DFT results

[DFT-LDA] Ir2Si in P-62m: density of states within about 0.2 eV of the Fermi energy = 0.865 states/eV per atom
[v2-sregTM] C16 Zr2Ni in I4/mcm, +2.25% uniaxial strain along [110], other dimensions held: density of states within about 0.2 eV of the Fermi energy = 1.077 states/eV per atom
[optB88-vdW] Ga3Zn2Ca in P6/mmm, hexagonal: density of states within about 0.2 eV of the Fermi energy = 0.372 states/eV per atom
[r²SCAN+rVV10] Sr2CoRuFe2Si4 in C222: density of states within about 0.2 eV of the Fermi energy = 0.610 states/eV per atom
[DFT (r2SCAN)] MgTe2 in I4/mcm, tetragonal: density of states within about 0.2 eV of the Fermi energy = 0.113 states/eV per atom
[WC] Al2AgTa in P4/mmm, tetragonal: density of states within about 0.2 eV of the Fermi energy = 0.295 states/eV per atom, average Fermi velocity = 5.690 10⁵ m/s
[hybrid DFT (HSE06)] ZrNbCGe in P-6m2, hexagonal: density of states within about 0.2 eV of the Fermi energy = 0.444 states/eV per atom
[PBEsol+D3(BJ)] AgF in P63/mmc, hexagonal (remark: doubtful: it relaxed to a cell whose proportions differ from the given one's by over 8%): density of states within about 0.2 eV of the Fermi energy = 0.290 states/eV per atom, average Fermi velocity = 1.447 10⁵ m/s
[HSE12s+SOC] CuIr2Ba in R3m, rhombohedral, -1.2% biaxial strain in the (0001) plane: density of states within about 0.2 eV of the Fermi energy = 0.763 states/eV per atom, average Fermi velocity = 3.051 10⁵ m/s, E_strain = 6.976 meV per atom, mean in-plane stress σ∥ (positive = tensile) = -4.192 GPa
[DFT (PBEsol)] Al3Cu2PtAg2 in Cmm2, orthorhombic, on the lattice of Ir2PtCu2Al3: density of states within about 0.2 eV of the Fermi energy = 0.274 states/eV per atom
[GAM] ZrTaC2 in Pmmn, orthorhombic, on the lattice of TaNbC2: density of states within about 0.2 eV of the Fermi energy = 0.264 states/eV per atom
[DFT (r2SCAN)] Cu2Rh in P-62m, hexagonal: density of states within about 0.2 eV of the Fermi energy = 0.737 states/eV per atom, DOS spin polarization near EF = -25.30 %, maximum local spin moment = 0.524 Bohr magnetons
[DFT-LDA] CuAuCo2 in P4/mmm, tetragonal: density of states within about 0.2 eV of the Fermi energy = 1.233 states/eV per atom, average Fermi velocity = 2.407 10⁵ m/s, DOS spin polarization near EF = -78.58 %, maximum local spin moment = 1.749 Bohr magnetons
[DFT (PBEsol)] Sc2C in Pnnm, orthorhombic: density of states within about 0.2 eV of the Fermi energy = 1.119 states/eV per atom, isotropically averaged Drude plasma energy = 1.583 eV, (ρλ)_avg over directions = 25.52 10⁻¹⁶ Ω m², energy relative to the R-3m phase = 80.40 meV per atom
[r²SCAN+rVV10] Cu3SrBaO5 in Amm2, orthorhombic, -1% biaxial strain in the (001) plane: density of states within about 0.2 eV of the Fermi energy = 0.317 states/eV per atom, E_strain = 1.488 meV per atom, mean in-plane stress σ∥ (positive = tensile) = -1.694 GPa
[HSE12s+SOC] Ta6O in C2/m, monoclinic, +1.2% biaxial strain in the (001) plane: density of states within about 0.2 eV of the Fermi energy = 0.427 states/eV per atom, E_strain = 5.003 meV per atom, mean in-plane stress σ∥ (positive = tensile) = 4.114 GPa
[r²SCAN+SOC] Sn4AuAg in P4/mmm, tetragonal: density of states within about 0.2 eV of the Fermi energy = 0.521 states/eV per atom
[WC+SOC] SbRh3 in Pm-3m, +2.4% biaxial strain in the (001) plane, other dimensions held: density of states within about 0.2 eV of the Fermi energy = 0.649 states/eV per atom, average Fermi velocity = 2.984 10⁵ m/s
[DFT (r2SCAN)] Ag4PdSc in F-43m, cubic: density of states within about 0.2 eV of the Fermi energy = 0.692 states/eV per atom, isotropically averaged Drude plasma energy = 4.760 eV, (ρλ)_avg over directions = 11.53 10⁻¹⁶ Ω m²
[hybrid DFT (HSE06)] In2Ni3Ca in P6/mmm, hexagonal: density of states within about 0.2 eV of the Fermi energy = 0.267 states/eV per atom
[LDA (VWN)] Ni5Al3 in Im-3m: density of states within about 0.2 eV of the Fermi energy = 0.573 states/eV per atom
[AM05] WNi3Cu2 in P4/mmm: density of states within about 0.2 eV of the Fermi energy = 0.798 states/eV per atom
[optB86b-vdW] InCuPt2 in Cmmm, orthorhombic: density of states within about 0.2 eV of the Fermi energy = 0.303 states/eV per atom, average Fermi velocity = 7.934 10⁵ m/s
[DFT (PBEsol)] AuPdO2 in R-3m, rhombohedral, on the lattice of PdGaO2: density of states within about 0.2 eV of the Fermi energy = 0.757 states/eV per atom, average Fermi velocity = 3.579 10⁵ m/s, isotropically averaged Drude plasma energy = 5.769 eV, intraband plasma energy for polarisation parallel to the basal plane = 5.198 eV, intraband plasma frequency ωp (E ∥ c) = 6.769 eV, (ρλ)_avg over directions = 7.522 10⁻¹⁶ Ω m²
[DFT (PBEsol)] CuWNi2 in P4/mmm, tetragonal: density of states within about 0.2 eV of the Fermi energy = 0.554 states/eV per atom, average Fermi velocity = 4.219 10⁵ m/s, G_Hill = 94.49 GPa, modulus of elasticity (Hill average) = 249.2 GPa, C11 = 382.9 GPa, C12 = 141.2 GPa
[WC] ZnPt3CaSr in R3m, rhombohedral: density of states within about 0.2 eV of the Fermi energy = 0.289 states/eV per atom
[PBEsol+SOC] AlGaZn2Ce in Imm2, orthorhombic: density of states within about 0.2 eV of the Fermi energy = 2.066 states/eV per atom, maximum local spin moment = 0.546 Bohr magnetons, max. abs. orbital moment on a single atom = 0.612 Bohr magnetons
[DFT (r2SCAN)] InPdCuLa in R3m, rhombohedral: density of states within about 0.2 eV of the Fermi energy = 0.701 states/eV per atom, average Fermi velocity = 4.461 10⁵ m/s, isotropically averaged Drude plasma energy = 4.820 eV, intraband plasma energy for polarisation parallel to the basal plane = 5.534 eV, intraband plasma frequency ωp (E ∥ c) = 2.905 eV, (ρλ)_avg over directions = 12.04 10⁻¹⁶ Ω m²
[BLYP] Pd2TiSb in P4/mmm, tetragonal: density of states within about 0.2 eV of the Fermi energy = 0.774 states/eV per atom, average Fermi velocity = 2.770 10⁵ m/s
[DFT-LDA] Ir2HfLa in P4/mmm, tetragonal: density of states within about 0.2 eV of the Fermi energy = 0.813 states/eV per atom, average Fermi velocity = 3.461 10⁵ m/s
[DFT (PBEsol)] hexagonal ZrO, +1.6% uniaxial strain along [1-100]: density of states within about 0.2 eV of the Fermi energy = 0.063 states/eV per atom, E_strain = 2.894 meV per atom, uniaxial stress (+ tensile, − compressive) = 4.326 GPa
[optB86b-vdW] MoAs in P-6m2, hexagonal, -3% uniaxial strain along [0001], other dimensions held: density of states within about 0.2 eV of the Fermi energy = 0.485 states/eV per atom, average Fermi velocity = 5.146 10⁵ m/s, isotropically averaged Drude plasma energy = 4.928 eV, intraband plasma energy for polarisation parallel to the basal plane = 4.716 eV, intraband plasma frequency ωp (E ∥ c) = 5.327 eV, (ρλ)_avg over directions = 12.03 10⁻¹⁶ Ω m²